- a-InGaO (In:Ga = 1:1), O atom (bonded to 2 In and 1 Ga; 2.82 Å from the defect) at an O vacancy holding two H (charge 0; as two H on metals; the missing O was bonded to 2 In and 1 Ga; nearest metals Ga at 1.9 Å, In at 2.1 Å, In at 2.2 Å, Ga at 3.6 Å and In at 3.7 Å): LAK on r²SCAN geometries (remark: such values missed their lab check; a learned potential made the glass) C_Q (e²qQ/h) of ¹⁷O 4.44 MHz
- amorphous In-Ga-Zn-O (In:Ga:Zn = 1:1:2), O atom (bonded to 2 In and 1 Zn; 3.07 Å from the defect) at an O vacancy holding one H (charge +1; as H on metal; the missing O was bonded to 1 Ga and 2 Zn; nearest metals Zn at 1.7 Å, Zn at 1.8 Å, Ga at 2.6 Å, Zn at 3.1 Å and Ga at 3.2 Å): LAK on r²SCAN geometries (remark: such values missed their lab check; a learned potential made the glass) C_Q (e²qQ/h) of ¹⁷O 3.03 MHz
- amorphous InGaZnO₄, O atom (bonded to 1 In and 2 Ga at 1.83 to 2.16 Å), undefected host, quenched structure no. 5: r²SCAN (remark: such values missed their lab check; a learned potential made the glass) C_Q (e²qQ/h) of ¹⁷O 5.73 MHz, asymmetry parameter η of the electric field gradient tensor 0.04
- amorphous In-Ga-Zn-O (In:Ga:Zn = 1:1:4), O atom (bonded to 1 Ga and 3 Zn; 3.56 Å from the defect) at an O vacancy holding one H (charge +1; as H on metal; the missing O was bonded to 4 Zn; nearest metals Zn at 1.9 Å, Zn at 2.1 Å, Zn at 2.4 Å, Zn at 2.8 Å and Zn at 2.9 Å): LAK on r²SCAN geometries (remark: such values missed their lab check; a learned potential made the glass) C_Q (e²qQ/h) of ¹⁷O 1.94 MHz
- amorphous In-Ga-Zn-O (In:Ga:Zn = 1:2:1), O atom (bonded to 1 In and 2 Ga; 3.25 Å from the defect) at an O vacancy holding one H (charge -1; as H on metal; the missing O was bonded to 1 In and 2 Ga; nearest metals In at 1.6 Å, Ga at 1.7 Å, Ga at 2.0 Å, Zn at 3.4 Å and In at 3.8 Å): r²SCAN (remark: such values missed their lab check; a learned potential made the glass; metals trap two of the electrons, and in HSE06 such forms are almost never as stable as charge +1) C_Q (e²qQ/h) of ¹⁷O 4.67 MHz, asymmetry parameter η of the electric field gradient tensor 0.09
- a-InZnO (In:Zn = 1:2), O atom (bonded to 1 In and 3 Zn; 2.63 Å from the defect) at an O vacancy (charge 0; the missing O was bonded to 1 In and 3 Zn; nearest metals In at 1.3 Å, Zn at 1.7 Å, Zn at 2.4 Å, Zn at 2.6 Å and Zn at 3.5 Å): r²SCAN (remark: such values missed their lab check; a learned potential made the glass) C_Q (e²qQ/h) of ¹⁷O -0.76 MHz, asymmetry parameter η of the electric field gradient tensor 0.36
- a-InZnO (In:Zn = 1:5), O atom (bonded to 4 Zn at 1.94 to 2.01 Å), undefected host, quenched structure no. 2: LAK on r²SCAN geometries (remark: such values missed their lab check; a learned potential made the glass) C_Q (e²qQ/h) of ¹⁷O 1.50 MHz
- amorphous In-Ga-Zn oxide (In:Ga:Zn = 1:3:2), O atom (bonded to 1 In and 2 Ga; 3.34 Å from the defect) at interstitial H (charge -1; as a hydroxyl; nearest metals Zn at 2.4 Å, In at 2.7 Å, Ga at 2.7 Å, Zn at 2.7 Å and In at 2.8 Å): r²SCAN (remark: such values missed their lab check; a learned potential made the glass; metals trap two of the electrons, and in HSE06 such forms are almost never as stable as charge +1; includes a lasting rearrangement of the glass) C_Q (e²qQ/h) of ¹⁷O 3.84 MHz, asymmetry parameter η of the electric field gradient tensor 0.49
- amorphous In-Ga-Zn-O (In:Ga:Zn = 5:1:3), O atom (bonded to 2 In and 1 Ga; 2.69 Å from the defect) at an O vacancy (charge 0; the missing O was bonded to 1 Ga and 2 Zn; nearest metals Ga at 1.6 Å, Zn at 1.7 Å, Zn at 1.8 Å, In at 3.0 Å and Ga at 3.4 Å): LAK on r²SCAN geometries (remark: such values missed their lab check; a learned potential made the glass) C_Q (e²qQ/h) of ¹⁷O 4.34 MHz
- amorphous In-Ga-Zn-O (In:Ga:Zn = 3:1:1), O atom (bonded to 2 In and 1 Zn; to 2 In, 1 Ga and 1 Zn without the defect; 2.18 Å from the defect) at an O vacancy holding one H (charge +1; as H on metal; the missing O was bonded to 2 In, 1 Ga and 1 Zn; nearest metals Ga at 1.9 Å, In at 2.4 Å, In at 2.5 Å, Zn at 2.6 Å and In at 3.4 Å): LAK on r²SCAN geometries (remark: such values missed their lab check; a learned potential made the glass) C_Q (e²qQ/h) of ¹⁷O 3.87 MHz
- amorphous In-Ga-Zn-O (In:Ga:Zn = 4:1:1), O atom (bonded to 2 In and 1 Ga; 2.63 Å from the defect) at an O vacancy holding one H (charge +1; as H on metal; the missing O was bonded to 4 In; nearest metals In at 2.0 Å, In at 2.3 Å, In at 2.6 Å, In at 2.6 Å and In at 3.5 Å): LAK on r²SCAN geometries (remark: such values missed their lab check; a learned potential made the glass) C_Q (e²qQ/h) of ¹⁷O 3.51 MHz
- a-GaZnO (Ga:Zn = 1:1), O atom (bonded to 3 Ga; 3.10 Å from the defect) at an O vacancy (charge +2; the missing O was bonded to 2 Ga and 1 Zn; nearest metals Zn at 2.7 Å, Ga at 2.7 Å, Ga at 3.1 Å, Zn at 3.7 Å and Ga at 3.8 Å): r²SCAN (remark: such values missed their lab check; a learned potential made the glass; the sign means little, as η is near 1) C_Q (e²qQ/h) of ¹⁷O -6.52 MHz, asymmetry parameter η of the electric field gradient tensor 0.97
- amorphous Ga₂O₃, O atom (bonded to 3 Ga; 3.68 Å from the defect) at an O vacancy holding one H (charge +1; as H on metal; the missing O was bonded to 3 Ga; nearest metals Ga at 1.8 Å, Ga at 1.9 Å, Ga at 2.4 Å, Ga at 3.3 Å and Ga at 3.6 Å): HSE06 on r²SCAN geometries (remark: such values missed their lab check; a learned potential made the glass) C_Q (e²qQ/h) of ¹⁷O 7.22 MHz
- amorphous In-Zn oxide (In:Zn = 1:3), O atom (bonded to 3 In and 1 Zn; 2.65 Å from the defect) at interstitial H (charge +1; as a hydroxyl; nearest metals Zn at 2.4 Å, Zn at 2.4 Å, Zn at 2.4 Å, In at 2.5 Å and In at 2.7 Å): HSE06 on r²SCAN geometries (remark: such values missed their lab check; a learned potential made the glass; the sign means little, as η is near 1) C_Q (e²qQ/h) of ¹⁷O 3.59 MHz
- amorphous In-Ga-Zn-O (In:Ga:Zn = 2:1:1), O atom (bonded to 2 In and 1 Ga at 1.83 to 2.16 Å), undefected host, quenched structure no. 7: LAK on r²SCAN geometries (remark: such values missed their lab check; a learned potential made the glass) C_Q (e²qQ/h) of ¹⁷O 4.98 MHz
- amorphous In-Ga-Zn-O (In:Ga:Zn = 5:1:6), O atom (bonded to 1 Ga and 3 Zn at 1.83 to 2.15 Å), undefected host, quenched structure no. 3: r²SCAN (remark: such values missed their lab check; a learned potential made the glass) C_Q (e²qQ/h) of ¹⁷O -2.56 MHz, asymmetry parameter η of the electric field gradient tensor 0.51